Computed values

HSE06-D3(BJ)//r2SCAN+rVV10 run on amorphous Al2O3 with 7.2 OH per nm², reaction O-H* + Ru(C6H6)(chd) → O-Ru(chd)(C6H6·H)* (Ru(C6H6)(chd) = (benzene)(1,3-cyclohexadiene)ruthenium), 1.11 nm² cell (remark: not checked against measurements; one patch of a glass that a learned potential made; the slab has a lower form) finished: reaction energy (from the separated reactants to the adsorbed products, with the surface annealed) = -0.14 eV
HSE06 ΔSCF run on SiO2 on Si0.75Ge0.25(001) pseudomorphic to Si, Si atom (bonded to 3 Si at 2.35 Å and 1 Ge at 2.38 Å; 8.9 Å into the Si0.75Ge0.25 from the interface) in a stack (remark: atoms' shifts narrowly missed their lab check; one small model of the interface; the alloy is an ordered stand-in; the frozen core made Si's shifts 12% too large in test molecules) finished: core-level Si 2p binding-energy shift (relative to the mean line inside the Si0.75Ge0.25) = -0.01 eV
r2SCAN + a Boltzmann size-effect model run on L12 ZrRh3, (111)-oriented single crystal, current direction [10-1], completely diffuse boundary scattering at the surfaces (remark: not checked against measurements; its bulk resistivity comes from a calculation that missed its lab check) finished: square-wire resistivity at 295 K (5 nm wide) = 27.5 μΩ cm, square-wire resistivity at 295 K (10 nm wide) = 19.6 μΩ cm, square-wire resistivity at 295 K (20 nm wide) = 15.5 μΩ cm
ωB97X-D3(BJ) run on gaseous SiFBr2⁺, singlet, cation of: dibromofluorosilyl radical finished: Hirshfeld charge on the Si atom = 0.67 e, Hirshfeld charge on the F atom = -0.10 e, Hirshfeld charge on each Br atom = 0.22 e
rev-vdW-DF2 run on CHCHCH(a) → C2H2(a) + CH(a), θ-CuAl2(001), Al termination (remark: not checked against measurements) finished: reaction energy (each species adsorbed separately) = 0.09 eV
HSE06 on r2SCAN geometries run on amorphous InGaZnO4, Zn atom (bonded to 4 O and 1 H; to 5 O without the defect; 1.93 Å from the defect) at an O vacancy holding one H (charge -1; as H on metal; the missing O was bonded to 2 In and 2 Zn; nearest metals In at 2.0 Å, Zn at 2.0 Å, In at 2.5 Å, Zn at 2.8 Å and Ga at 3.6 Å) (remark: such values missed their lab check; a learned potential made the glass; it may ionize in a larger cell; metals trap two of the electrons, and in HSE06 such forms are almost never as stable as charge +1; the sign means little, as η is near 1) finished: quadrupole coupling C_Q of ⁶⁷Zn = 22.7 MHz
r2SCAN on r2SCAN+rVV10 geometries run on a free-standing (011) film of 8 cation layers cut from monoclinic (P21/c) ZrO2, with 3 H2O taken up on each face per 38 Å² cell (remark: not checked against measurements) finished: energy relative to the bulk monoclinic (P21/c) phase and free H2O at 0 K = -69.5 meV per cation
optB88-vdW//rev-vdW-DF2 run on c-C5H5(a) → c-[CCHCHCHCH](a) + H(a) on Mo(321) (remark: the same calculation in rev-vdW-DF2 missed its lab check) finished: activation barrier from the adsorbed reactant = 0.69 eV
r2SCAN+rVV10//rev-vdW-DF2 run on Mo((CH3)3CN)2(HN(CH3)2)(NH) adsorbed on Mo/N-terminated β-Mo2N(001) (remark: the same calculation in rev-vdW-DF2 missed its lab check) finished: formation energy (against Mo(s), CH4(g), NH3(g) and H2(g)) = 4.65 eV
rev-vdW-DF2 run on solid Zn(C10H18NO)2 (C10H18NO has SMILES CCC(CC)N=C(C)C=C(C)[O-]), molecular solid, P21/c, 4 f.u. per primitive cell finished: density = 1.282 g/cm³, lattice constant along the unique axis = 12.491 Å
transition-state theory on ωB97M(2)//PBE0-D3(BJ) run on gas-phase reaction ZrCl3(O2CH) → ZrHCl3 + CO2 (remark: not checked against measurements; the saddle lies below the separated products) finished: log10 of the high-pressure rate constant in s⁻¹ (200 °C) = -6.3, log10 of the high-pressure rate constant in s⁻¹ (300 °C) = -2.9, log10 of the high-pressure rate constant in s⁻¹ (400 °C) = -0.5
HSE06 hybrid DFT run on an adatom of W on the S face on free-standing monolayer WSSe (Janus 2H) (remark: the same atoms are lower as another defect; such sites, shapes and spins missed their lab check) finished: net spin moment (charge +2) = 0.0 μB, net spin moment (charge +1) = 1 μB, net spin moment (charge 0) = 0.0 μB, net spin moment (charge -1) = 1 μB, net spin moment (charge -2) = 0.0 μB
a collision-limit estimate on r2SCAN-D4//PBE0-D3(BJ) run on gas-phase reaction TaF4(OEt) → TaF3(OEt) + F (remark: not checked against measurements) finished: log10 of an upper bound on the high-pressure rate constant in s⁻¹ (200 °C) = -47.8, log10 of an upper bound on the high-pressure rate constant in s⁻¹ (300 °C) = -36.5, log10 of an upper bound on the high-pressure rate constant in s⁻¹ (400 °C) = -28.5
CCSD(T)//ωB97X-D3(BJ) run on gas-phase dissociation HfCpCl2 → HfCpCl + Cl (remark: not checked against measurements; a ground state's spin is unsure) finished: bond dissociation energy at 0 K = 5.21 eV
HSE06 hybrid DFT run on cubic indium oxide, C_{O}-V_{O} pair, charge +1, spin 1/2, about C1 symmetry, nucleus: In with 1 C at 2.11 Å and 4 O at 2.11 to 2.26 Å, 2.11 Å from the atom with the most spin (remark: this charge is never the stable one) finished: quadrupole coupling eQVzz/h of ¹¹⁵In = -463 MHz, field-gradient asymmetry η = 0.51, net spin on the atom (in its Voronoi cell) = -0.006 electrons, net s spin on the atom (in its PAW sphere) = -0.012 electrons, net p spin on the atom (in its PAW sphere) = -0.003 electrons, net d spin on the atom (in its PAW sphere) = 0.005 electrons
HSE06 on r2SCAN geometries run on amorphous indium gallium zinc oxide with an atomic ratio of In:Ga:Zn = 1:3:6, H atom (neighbours Zn at 1.62 Å (which has 3 O), Zn at 1.89 Å (4 O); nearest O at 2.65 and 2.88 Å) at an O vacancy holding one H (charge 0; as H on metal; the missing O was bonded to 2 Ga and 2 Zn; nearest metals Zn at 1.8 Å, Zn at 2.2 Å, Ga at 2.7 Å, Ga at 3.1 Å and Ga at 3.4 Å) (remark: a learned potential made the glass; this form is never the stable one in HSE06) finished: net s spin on the atom (in its PAW sphere) = 0.001 electrons